Simulation summary

| compound | symmetry | case | theory | remark | result |
|---|---|---|---|---|---|
| nitrided SiO2/Si(001) | - | Si atom (bonded to 4 O at 1.61 to 1.63 Å; bonded to the added O; 1.6 Å into the amorphous SiO2 from the interface) at an N dangling bond (backed by two Si) with O in place of the N (charge 0; 1.9 Å into the amorphous SiO2 from the interface) in a stack | r2SCAN ΔSCF on HSE06 geometries | atoms' shifts narrowly missed their lab check; one small model of the interface; the frozen core made Si's shifts 12% too large in test molecules | change in the same atom's Si 2p binding energy on introducing the defect 0.43 eV |
| amorphous InGaZnO4 of low density (5.53 g/cm³) | - | O atom (bonded to 1 In, 1 Ga and 1 Zn; 3.03 Å from the defect) at an O vacancy holding two H (charge 0; as two H on metals; the missing O was bonded to 1 In, 1 Ga and 1 Zn; nearest metals Zn at 2.6 Å, In at 2.6 Å, Ga at 2.7 Å, Zn at 2.9 Å and Zn at 3.2 Å) | HSE06 on r2SCAN geometries | such values missed their lab check; a learned potential made the glass | nuclear quadrupole coupling constant C_Q of ¹⁷O 5.46 MHz |
| monoclinic hafnium(IV) oxide | - | Cu(i) center, spin state with total moment 1 μB for defect charge +2 and 0 μB for defect charge +1 | DD-r2SCAN | - | mass-weighted lattice relaxation ΔQ between the +2 and +1 charge states 8.68 amu^½ Å; maximum atomic displacement between charge states +2 and +1 0.95 Å |
| hydrogen-terminated silicon (111) with one Si-H bond per top-layer atom | - | etch step (*Si)Si(OH)3 + H2O(g) + H2O(g) → *SiH + H2O(g) + Si(OH)4(g) (H2O breaking the last Si-Si back bond, with a second H2O as the proton's relay; once the site has reacted with 2 H2O), 1.15 nm² surface cell | HSE06-D3(BJ)//r2SCAN+rVV10 with a CCSD(T) cluster correction | not checked against measurements | coadsorption energy E_coads of both reactant molecules (negative = bound) -0.90 eV |
| bare alpha-Al2O3 (0001) | - | surface O atom (bonded to 2 Al, and to Si of the adsorbate; 0.5 Å above the adsorbate-free surface's top heavy atom) beside reacted SiMe2(NMe2)2 (split into C4H12NSi (on Al and O) and C2H6N (on Al)), θ = 0.73 nm⁻² | r2SCAN+rVV10 | other products may be lower | distance from O to its nearest bonded Al neighbour 1.91 Å; longest O–Al bond length 2.06 Å; interatomic distance of the O-Si bond (substrate to adsorbate) 1.69 Å |
| (0001) face of alpha-quartz SiO2 bearing 9.7 geminal silanols per square nanometer | - | etch step (*O)Si(OH)3 + H2O(g) → *OH + Si(OH)4(g) (H2O breaking the last Si-O back bond, with a neighbouring group of the surface as the proton's relay; once the site has reacted with 1 H2O), 1.44 nm² surface cell | HSE06-D3(BJ)//r2SCAN+rVV10 with a CCSD(T) cluster correction | not checked against measurements | initial-state adsorption energy E_ad (negative for binding) -0.59 eV; overall reaction energy (isolated reactants to isolated products) 0.86 eV; adsorbed product complex energy with respect to the isolated reactants -0.15 eV; energy required to desorb the volatile reaction product 1.01 eV |
| bare Ru(0001) | - | reaction Ru(tmm)(CO)3 → C7H5O3Ru* + H* (by C-H scission; Ru(tmm)(CO)3 = tricarbonyl(trimethylenemethane)ruthenium) at a full inhibitor layer of pentanenitrile (bound by BuCN → C5H8N* + ½ H2; 2.5 per nm²), less one molecule per cell,, 1.57 nm² cell, gas at 10 Pa | transition-state theory on optB88-vdW//r2SCAN+rVV10 | not checked against measurements; assumes that the H is carried off; with estimated vibrations | log10(r_net / s⁻¹) per site at 150 °C, competing reactions neglected 4.2; log10(r_net / s⁻¹) per site at 250 °C, competing reactions neglected 4.2; log10(r_net / s⁻¹) per site at 350 °C, competing reactions neglected 4.1 |
| K adatom on suspended single-layer 1H-MoS2 with a single Nb_Mo substitution | - | saddle-point geometry for through-sheet diffusion | r2SCAN+rVV10 | - | distance from the sheet's mid-plane 0.00 Å; q_Bader(K) 0.60 e; m_Hirshfeld(K) 0.01 Bohr magnetons; total spin moment of the cell 0 Bohr magnetons; minimum K–Mo separation 2.29 Å; minimum K–S separation 2.60 Å |
| 3C-carborundum | - | Cl(C) center | r2SCAN | - | number of unpaired electrons (q = +3) 0.0; number of unpaired electrons (q = +2) 1; number of unpaired electrons (q = +1) 0.0; Cl local moment for q = +2 (PAW sphere) 0.01 Bohr magnetons |
| the gas-phase reaction InH2(NH2) → InH2 + NH2 | - | - | a collision-limit estimate on PBE0-D3(BJ) | not checked against measurements | log10 of the upper limit to the high-pressure-limit rate constant (s⁻¹) at 200 °C -16.9; log10 of the upper limit to the high-pressure-limit rate constant (s⁻¹) at 300 °C -10.9; log10 of the upper limit to the high-pressure-limit rate constant (s⁻¹) at 400 °C -6.7 |
| (110) face of bare molybdenum | - | ordered monolayer of the thiol C10H5F17S (R-SH → RS* + ½ H2, R = 1H,1H,2H,2H-perfluorodecyl), 2.38 molecules/nm², 1 per cell | BEEF-vdW on rev-vdW-DF2 geometries | this kind of calculation missed its lab check; such changes were mostly too negative | change in work function after coating (Δφ) 0.11 eV |
| sublimation Ir2(C3H3N2)2(CO)4(s) → Ir2(C3H3N2)2(CO)4(g) (C3H3N2 has SMILES c1cn[n-]c1) | - | molecular crystal, space group Pnma, 4 formula units per primitive cell, hypothetical packing copied from the Rh analogue | r2SCAN+rVV10//rev-vdW-DF2 | the same calculation in rev-vdW-DF2 missed its lab check on differences between like compounds | magnitude of the static lattice energy (vibrations neglected) 129.8 kJ/mol; enthalpy of sublimation at 298 K, estimated as the static sublimation energy minus 2RT 124.9 kJ/mol |
| bare Cu(111) | - | surface Cu atom (bonded to 9 Cu, and to Br of the adsorbate; level with the adsorbate-free surface's top heavy atom; one of 4 alike) beside intact adsorbed HfBr4, coverage 1.14 per nm² | r2SCAN on r2SCAN+rVV10 geometries | - | ground-state partial charge on Cu from Bader analysis 0.05 e; final-state Bader charge of Cu, including the core-hole charge 0.55 e |
| anatase TiO2:Be,W (1 Be and 1 W at Ti sites, 8-formula-unit cell) | - | lowest-energy configuration found, zero stress, space group P1 | PBEsol | not checked against measurements | minimum Γ-point optical phonon wavenumber (24-atom cell, without LO/TO splitting) 62 cm^-1; frequency of the highest zone-center optical mode (24 atoms per cell, no LO/TO splitting) 908 cm^-1 |
| tetragonal rutile tin(IV) oxide | - | C(O) center, charge +4, atom: Sn with 5 O at 1.99 to 2.36 Å and 1 C at 2.35 Å, 2.1 Å from the defect | PBEsol ΔSCF on r2SCAN geometries | such values missed their lab check, which had only other elements; metastable, as the same atoms form a lower defect; a lower, rearranged state exists | Sn 3d binding energy shift with respect to the pristine bulk 1.41 eV |
| amorphous In-Ga-Zn oxide (In:Ga:Zn = 3:1:2) | - | O atom (bonded to 2 In and 2 Zn; 3.99 Å from the defect) at interstitial H (charge +1; as a hydroxyl; nearest metals In at 2.6 Å, In at 2.7 Å, In at 2.7 Å, Zn at 2.9 Å and Ga at 3.0 Å) | r2SCAN | such values missed their lab check; a learned potential made the glass; the structure isn't a minimum in HSE06 | nuclear quadrupole coupling constant C_Q of ¹⁷O -2.23 MHz; quadrupolar asymmetry 0.78 |
| the gas-phase ligand exchange SiHCl3 + Al(C2H5)3 → SiCl3CH2CH3 + AlH(C2H5)2 | - | - | PBE0-D3(BJ)//ωB97X-D3(BJ) | not checked against measurements | enthalpy change of the reaction at 298 K -29.5 kJ/mol |
| HfO2-covered Si(001) | - | O atom (bonded to 3 Hf at 2.02 to 2.18 Å; 3.6 Å from the defect's centre; 3.0 Å into the amorphous HfO2 from the interface) at an O vacancy (charge 0; 0.9 Å into the amorphous HfO2 from the interface) in a stack | HSE06 ΔSCF | atoms' shifts narrowly missed their lab check; one small model of the interface | O 1s binding energy shift relative to the average inside the defect-free amorphous HfO2 0.02 eV |
| hexagonal aluminium nitride | No. 186 | wurtzite, uniaxial tension along [10-10], all other stress components relaxed | HSE06 on r2SCAN geometries | on a coarse k-mesh that may miss the band edges | band-gap energy at the highest point of the r2SCAN stress–strain curve 4.00 eV |
| amorphous-phase CaMgSi2O6 | - | reaction Si-O + H2O → Si-OH + H-O of one molecule with one Si-O bond, in the final state, for one site chosen for a low-lying TS (bond length 1.7 Å, attacked Si neighbors: 5 O, leaving O neighbors: 2 Si, Si–O–Si angle: 126°) | r2SCAN+rVV10 | a learned potential made the glass; other bonds change too | Si···O separation of the attacked centre and the leaving atom 2.73 Å; distance between the attacked Si and the O of the molecule 1.74 Å; internuclear distance r from the transferred H to the O of the attacking molecule 3.00 Å; leaving O–transferred H separation 0.98 Å |
| MoCl5 adsorbed on bare Cu2O(111) | - | coverage 0.81 per nm², reacted: split into MoOCl3 (with O from the surface, on Cu and O) and 2 × Cl (on Cu), 2 Mo-Cl bonds opened | HSE06-D3//r2SCAN+rVV10 | not checked against measurements; the surface is metastable, as it has a lower form; other products may be lower | adsorption energy of the reacted state relative to the gas-phase molecule (negative if exothermic) -5.11 eV |
| gaseous SiI⁻ | - | triplet, anion of: iodosilylidyne radical | PBE0-D3(BJ)//ωB97X-D3(BJ) | the singlet is spin-contaminated, so the true gap is probably about twice this | singlet–triplet splitting ΔE_ST (singlet minus triplet, no ZPE) 0.22 eV |
| gas-phase dissociative ionization e⁻ + HfF2(NMe2) → HfF2 + NMe2⁺ + 2 e⁻ | - | - | PBE0-D3(BJ)//ωB97X-D3(BJ) | not checked against measurements; the spin-orbit correction may lower a closed shell slightly too much; a ground state's spin is unsure; the ion is taken intact, though it has a lower isomer | thermodynamic energy threshold E_thr at 0 K 12.71 eV |
| splitting in aqueous solution, by the F⁻ anion with the NH4⁺ cation, of the Si–N bond in the Si(OH)3-NH2 cluster used to model silicon nitride | - | explicit solvation by 3 extra waters, 1 molar etchant in preassociated form, associative channel | PBE0-D3(BJ)/SMD//B3LYP-D4 | this method missed its lab check; ωB97M-V's Si-N barriers are far below those from measured etch rates | ΔG‡(25 °C, largest rise from reactants or any earlier minimum) 42.4 kJ/mol; log10 of the Eyring rate constant per bond (s⁻¹) at 25 °C and 1 M preassociated etchant 5.4 |
| cubic nickel disilicide | No. 225 | nitrogen atoms inserted at random interstitial positions, 2.9 defects per 100 lattice sites | PBEsol | - | density of states at the Fermi level 0.28 states/(eV atom) |
| gas-phase dissociative ionization e⁻ + SnH2(py) → SnH2⁺ (as loosely held pieces) + pyridine + 2 e⁻ | - | py: pyridine | CCSD(T)//ωB97X-D3(BJ) | not checked against measurements | thermodynamic energy threshold E_thr at 0 K 8.70 eV |
| TiCl3(NH2)(g) dissociating to TiCl3(g) and NH2(g) | - | - | PBE0-D3(BJ)//ωB97X-D3(BJ) | not checked against measurements | bond dissociation energy (BDE) at 0 K 3.28 eV |
| wurtzite AlN with 16.7% Fe on the cation sublattice | - | 0 GPa, Al40Fe8N48 quasirandom supercell, single configuration, one polar domain | r2SCAN+rVV10 | not checked against measurements; an electronic state is unsure | piezoelectric modulus e33 1.39 C m⁻²; piezoelectric modulus e31 -0.55 C m⁻²; piezoelectric modulus e15 -0.26 C m⁻²; effective piezoelectric stress coefficient e31,f of a clamped film -1.01 C m⁻² |
| W | Im-3m | Ge on W's site at the coherent twin boundary on (112) | r2SCAN | - | Bader charge of Ge at the site nearest the fault plane -0.42 e; d_min(Ge–X) at the site nearest the fault plane, X = any neighboring atom 2.765 Å; Bader charge on Ge in the bulk-like region far from the fault -0.43 e; nearest-neighbor distance of Ge far from the fault 2.766 Å; relaxation volume at a bulk-like site far from the fault plane -1.5 Å^3 |
| Rh(acac)(CO)2 adsorbed on Rh(111) precovered with 10.2 Si per nm² | - | 1.57 nm² cell, acac: acetylacetonate | rev-vdW-DF2 | this method missed its lab check on clean surfaces | ΔE_ads (negative for stable adsorption) -2.98 eV |
| tetragonal indium metal | No. 139 | body-centred tetragonal structure, in tension along [100], other stresses relaxed | r2SCAN | in r2SCAN the structure is unstable, or nearly so, even before it's strained; past the peak, where the crystal may have given way | lateral strain in the [010] direction at 2.8% elongation 1.3 % |
| pre-reaction adduct for gas-phase formation of AlH(CH3)2 and Si(CH3)(NH2)3 from Al(CH3)3 and SiH(NH2)3 | - | singlet; second reactant: a molecular model of a hydride on nitride; surface modeled: silicon nitride | PBE0-D3(BJ)//ωB97X-D3(BJ) | not checked against measurements | H − H(separated reactants) at 298 K -98.2 kJ/mol |